DFT results

With PBEsol, we obtain for the Hf_La defect in cubic BaLa2O4 [#227] (1 out of 8) a unit-cell edge length a of 10.29 Å, a mean dopant–neighbour distance over the 6 closest atoms of 2.125 Å and a relative change in volume per atom of -3.170 %. With r2SCAN, we obtain for Ge substituting for Ag (site 1 of 2) in Ag3PS4 [Pmn21] (1 in 12) a unit-cell edge length a of 7.930 Å, a unit-cell edge length b of 6.709 Å, a lattice parameter c of 6.496 Å, a mean dopant–neighbour distance over the 4 closest atoms of 2.556 Å and a relative change in volume per atom of 0.526 %. With r2SCAN, we obtain for rhombohedral Y8As3PS3 [#166] a unit-cell edge length a of 7.983 Å and a lattice parameter c of 19.65 Å. With r2SCAN, we obtain for Ti3Cu2Ga [P4/mmm] a unit-cell edge length a of 2.795 Å and a lattice parameter c of 11.14 Å. Calculations on monoclinic Na2TiNi2S4 [#12] with PBEsol yield a unit-cell edge length a of 12.96 Å, a unit-cell edge length b of 3.484 Å, a lattice parameter c of 6.897 Å, a density of 3.838 g/cm^3, an average distance from each atom to its closest neighbor of 2.368 Å and a lattice parameter β (conventional cell) of 109.4 °. With r2SCAN, we obtain for tetragonal HfTaGe [#139] a unit-cell edge length a of 3.854 Å and a lattice parameter c of 14.72 Å. With r2SCAN, we obtain for orthorhombic MgZn3O4 [#63] a unit-cell edge length a of 7.795 Å, a unit-cell edge length b of 7.788 Å and a lattice parameter c of 6.504 Å. Calculations on the Si_P defect in rhombohedral CaCu4P2 [#166] (1 out of 8) with r2SCAN yield a unit-cell edge length a of 3.996 Å, a lattice parameter c of 22.51 Å, a mean dopant–neighbour distance over the 4 closest atoms of 2.367 Å and a relative change in volume per atom of 0.701 %. Calculations on monoclinic Na2HSI [#11] with HSE06 yield a unit-cell edge length a of 7.182 Å, a unit-cell edge length b of 4.528 Å and a lattice parameter c of 7.878 Å. With r²SCAN+D3(BJ), we obtain for trigonal Pt2S2SeTe [#156] a unit-cell edge length a of 3.709 Å and a lattice parameter c of 20.99 Å. With r2SCAN, we obtain for Sb substituting for Sn in MgTl2SnS4 [I-42m] (1 in 4) a unit-cell edge length a of 7.906 Å, a lattice parameter c of 6.598 Å, a mean dopant–neighbour distance over the 4 closest atoms of 2.506 Å and a relative change in volume per atom of 0.362 %. Calculations on monoclinic HfZrTaTe6 [#8] with r²SCAN+D3(BJ) yield a unit-cell edge length a of 15.14 Å, a unit-cell edge length b of 3.866 Å, a lattice parameter c of 9.541 Å, a density of 7.645 g/cm^3, an average distance from each atom to its closest neighbor of 2.837 Å and a lattice parameter β (conventional cell) of 109.0 °. Calculations on orthorhombic Sr2IrAuIn4 [#38] with r2SCAN yield a unit-cell edge length a of 7.937 Å, a unit-cell edge length b of 4.509 Å and a lattice parameter c of 11.18 Å. With r²SCAN+rVV10, we obtain for the Sc_Ag defect in orthorhombic AgNCO [#63] (dopant: Sc, 8.33%) (remark: doubtful) a unit-cell edge length a of 3.410 Å and a relative change in volume per atom of -1.587 %. Calculations on the Ga_Sn defect (site 1 of 3) in monoclinic Sn3Si5Ge8 [#6] (1 out of 6) with r2SCAN yield a unit-cell edge length a of 7.013 Å, a unit-cell edge length b of 4.034 Å, a lattice parameter c of 13.52 Å, a mean dopant–neighbour distance over the 4 closest atoms of 2.447 Å and a relative change in volume per atom of -1.620 %. Calculations on Sn substituting for Ga in MgGa [P-1] (1 in 16) with r2SCAN yield a unit-cell edge length a of 5.479 Å, a unit-cell edge length b of 8.004 Å, a lattice parameter c of 7.996 Å, a mean dopant–neighbour distance over the 10 closest atoms of 2.977 Å and a relative change in volume per atom of 1.924 %.